Computed values

| formula | system | theory | remark | ΔEa,app (covered − clean), with gas-phase reference states [eV] |
|---|---|---|---|---|
| the reaction Ru(C2H5)Cp(CO)2* + O* → Ru(C2H5)(CO)2* + cyclo[CH(O)CHCHCHCH]* on Ru(0001) precovered with 5.0 O per nm² | 1.59 nm² cell | r2SCAN+rVV10//rev-vdW-DF2 | the same calculation in rev-vdW-DF2 missed its lab check on clean surfaces' barriers; the barrier may be too high, as the path starts above the reactants' lowest state; only an estimate, as no saddle converged; the clean surface's cell may differ in width; the clean surface's value is doubtful | 1.37 |